First-principles data

Calculations on HfNb3O8 [Pmmm] (+1.6% biaxial strain in the (001) plane, other dimensions held) with r2SCAN meta-GGA yield a mean distance to the nearest neighbour of 2.056 Å, a shortest distance from Hf to its first shell of neighbours of 2.078 Å and a longest distance from Hf to its first shell of neighbours of 2.084 Å. Calculations on CrMnSi$_{2}$ [Pmn2$_{1}$] (constrained to the TiMnSi$_{2}$ lattice) with DFT (PBEsol) yield a mean distance to the nearest neighbour of 2.422 Å and a mean distance from the Cr site to its 15 nearest neighbours of 2.838 Å. With DFT (PBE), we obtain for titanium orthosilicate [F$\bar{4}$3m] (constrained to the HfSiO$_{4}$ lattice) a mean distance to the nearest neighbour of 1.733 Å and a mean distance from the Ti site to its 4 nearest neighbours of 1.889 Å. With DFT-LDA, we obtain for a nanosheet of InSbSTe$_{2}$ a mean distance to the nearest neighbour of 2.802 Å, a height between the outermost atoms of 6.693 Å, a lattice constant a of 4.094 Å and a mean distance from the In site to its 6 nearest neighbours of 2.933 Å. With DFT (PBE), we obtain for LaNiLi [P$\bar{6}$2m] (-3.6% [0001] uniaxial strain, lateral dimensions fixed) a mean distance to the nearest neighbour of 2.766 Å, a shortest distance from La to its first shell of neighbours of 2.947 Å and a longest distance from La to its first shell of neighbours of 3.284 Å. With DFT (PBE), we obtain for Ta$_{2}$NbCN$_{2}$ [Pm] (biaxially strained by +3% in the (100) plane, cell otherwise fixed) a mean distance to the nearest neighbour of 2.125 Å, a shortest distance from N to its first shell of neighbours of 2.052 Å and a longest distance from N to its first shell of neighbours of 2.252 Å. With rev-vdW-DF2, we obtain for SbAlO$_{3}$ [P4mm] (constrained to the SbFeO$_{3}$ lattice) a mean distance to the nearest neighbour of 1.941 Å and a mean distance from the Al site to its 5 nearest neighbours of 1.909 Å. With DFT (PBEsol), we obtain for YScTa2O8 [Cm] (on the lattice of LaScTa2O8) a mean distance to the nearest neighbour of 1.969 Å and a mean distance from the Y site to its 7 nearest neighbours of 2.401 Å. Calculations on NbW$_{2}$MoS$_{8}$ [P3m1] (biaxially strained by +2% in the (0001) plane, cell otherwise fixed) with PBE+D3(BJ) yield a mean distance to the nearest neighbour of 2.434 Å, a shortest distance from S to its first shell of neighbours of 2.422 Å and a longest distance from S to its first shell of neighbours of 2.455 Å. Calculations on CSi3 [P-4m2] (+2.25% shear strain between [100] and [001]) with DFT (PBE) yield a mean distance to the nearest neighbour of 2.060 Å, a shortest distance from Si to its first shell of neighbours of 1.987 Å and a longest distance from Si to its first shell of neighbours of 2.295 Å. Calculations on delafossite copper indium oxide [R$\bar{3}$m] (biaxially strained by +1% in the (10$\bar{1}$0) plane, cell otherwise fixed) with DFT (PBEsol) yield a mean distance to the nearest neighbour of 1.928 Å, a shortest distance from O to its first shell of neighbours of 1.840 Å and a longest distance from O to its first shell of neighbours of 1.840 Å. With DFT (PBEsol), we obtain for ordered TiSi$_{0.5}$Ge$_{0.5}$ [P2/m] (biaxially strained by +3% in the (001) plane, cell otherwise fixed) a mean distance to the nearest neighbour of 2.658 Å, a shortest distance from Si to its first shell of neighbours of 2.636 Å and a longest distance from Si to its first shell of neighbours of 2.942 Å. With DFT (PBEsol), we obtain for Ga5P2As2Sb [I-4m2] (+3.6% biaxial strain in the (001) plane, other dimensions held) a mean distance to the nearest neighbour of 2.494 Å, a shortest distance from As to its first shell of neighbours of 2.511 Å and a longest distance from As to its first shell of neighbours of 2.511 Å. Calculations on Ni$_{3}$Zn$_{3}$GaAs [Amm2] (constrained to the Ni$_{3}$Zn$_{3}$GaSb lattice) with DFT (PBEsol) yield a mean distance to the nearest neighbour of 2.540 Å and a mean distance from the As site to its 12 nearest neighbours of 2.688 Å. With rVV10, we obtain for WNbS$_{2}$Te$_{2}$ [P3m1] (-3% [11$\bar{2}$0] uniaxial strain, lateral dimensions fixed) a mean distance to the nearest neighbour of 2.570 Å, a shortest distance from W to its first shell of neighbours of 2.460 Å and a longest distance from W to its first shell of neighbours of 2.773 Å. Calculations on scandium pyrosilicate [C2/m] (constrained to the Lu$_{2}$Si$_{2}$O$_{7}$ lattice) with DFT (PBE) yield a mean distance to the nearest neighbour of 1.753 Å and a mean distance from the Sc site to its 6 nearest neighbours of 2.205 Å. Calculations on Hf3Ni2Si3 [Cmcm] (+2% biaxial strain in the (001) plane, other dimensions held) with DFT (PBE) yield a mean distance to the nearest neighbour of 2.493 Å, a shortest distance from Si to its first shell of neighbours of 2.323 Å and a longest distance from Si to its first shell of neighbours of 2.988 Å. Calculations on ordered Ge$_{0.25}$Si$_{0.75}$ [Cm] (+1% [100] uniaxial strain, lateral dimensions fixed) with DFT (PBEsol) yield a mean distance to the nearest neighbour of 2.373 Å, a shortest distance from Si to its first shell of neighbours of 2.356 Å and a longest distance from Si to its first shell of neighbours of 2.430 Å. With DFT (PBE), we obtain for Sc$_{2}$AlN$_{3}$ [P$\bar{3}$m1] (constrained to the Sc$_{2}$GaN$_{3}$ lattice) a mean distance to the nearest neighbour of 2.204 Å and a mean distance from the Al site to its 6 nearest neighbours of 2.154 Å. Calculations on LaYAl$_{2}$O$_{6}$ [I$\bar{4}$2m] (+1.6% [100] uniaxial strain, lateral dimensions fixed) with DFT (PBE) yield a mean distance to the nearest neighbour of 2.017 Å, a shortest distance from Y to its first shell of neighbours of 2.355 Å and a longest distance from Y to its first shell of neighbours of 2.355 Å. With DFT (PBEsol), we obtain for Cu$_{2}$MnGaSe$_{4}$ [I$\bar{4}$] (+1% [001] uniaxial strain, lateral dimensions fixed) a mean distance to the nearest neighbour of 2.397 Å, a shortest distance from Ga to its first shell of neighbours of 2.435 Å and a longest distance from Ga to its first shell of neighbours of 2.435 Å. Calculations on ScGaAlN3 [P3m1] (+5.4% shear strain between [1-100] and [11-20]) with DFT (PBE) yield a mean distance to the nearest neighbour of 2.088 Å, a shortest distance from Sc to its first shell of neighbours of 2.187 Å and a longest distance from Sc to its first shell of neighbours of 2.223 Å. Calculations on TaSbO$_{5}$ [P2/m] (biaxially strained by +2.4% in the (001) plane, cell otherwise fixed) with DFT (PBE) yield a mean distance to the nearest neighbour of 1.974 Å, a shortest distance from O to its first shell of neighbours of 1.921 Å and a longest distance from O to its first shell of neighbours of 2.257 Å. Calculations on a nanosheet of NdLaSe$_{6}$ with DFT (PBEsol) yield a mean distance to the nearest neighbour of 2.865 Å, a height between the outermost atoms of 8.754 Å, a lattice constant a of 3.959 Å and a mean distance from the Se site to its first shell of neighbours of 2.921 Å. Calculations on TiRu [P4/nmm] (on the lattice of TiCu) with DFT (PBEsol) yield a mean distance to the nearest neighbour of 2.498 Å and a mean distance from the Ru site to its 9 nearest neighbours of 2.668 Å. Calculations on GaAlP2 [R3m] (on the lattice of InAlP2) with DFT (PBE) yield a mean distance to the nearest neighbour of 2.477 Å and a mean distance from the Ga site to its 4 nearest neighbours of 2.486 Å. Calculations on Zr$_{5}$VC$_{4}$ [P$\bar{3}$m1] (constrained to the Ti$_{5}$VC$_{4}$ lattice) with DFT (PBEsol) yield a mean distance to the nearest neighbour of 2.111 Å and a mean distance from the Zr site to its first shell of neighbours of 2.155 Å. With DFT-LDA, we obtain for Hf3SnO8 [Amm2] (+3.6% biaxial strain in the (001) plane, other dimensions held) a mean distance to the nearest neighbour of 2.064 Å, a shortest distance from Sn to its first shell of neighbours of 2.058 Å and a longest distance from Sn to its first shell of neighbours of 2.111 Å. Calculations on Ga$_{2}$CS [R3m] (+2% [0001] uniaxial strain, lateral dimensions fixed) with DFT (PBEsol) yield a mean distance to the nearest neighbour of 2.094 Å, a shortest distance from C to its first shell of neighbours of 1.984 Å and a longest distance from C to its first shell of neighbours of 2.054 Å. With DFT (PBEsol), we obtain for GeSi2O6 [C222] (+3% uniaxial strain along [010], other dimensions held) a mean distance to the nearest neighbour of 1.639 Å, a shortest distance from Ge to its first shell of neighbours of 1.745 Å and a longest distance from Ge to its first shell of neighbours of 1.745 Å. Calculations on V$_{2}$Se$_{8}$I [I422] (+1.5% [110] uniaxial strain, lateral dimensions fixed) with DFT (PBE) yield a mean distance to the nearest neighbour of 2.485 Å, a shortest distance from Se to its first shell of neighbours of 2.359 Å and a longest distance from Se to its first shell of neighbours of 2.641 Å. Calculations on Ge$_{2}$TiSbTe$_{5}$ [P3m1] (-3% [11$\bar{2}$0] uniaxial strain, lateral dimensions fixed) with rev-vdW-DF2 yield a mean distance to the nearest neighbour of 2.853 Å, a shortest distance from Te to its first shell of neighbours of 2.804 Å and a longest distance from Te to its first shell of neighbours of 3.082 Å.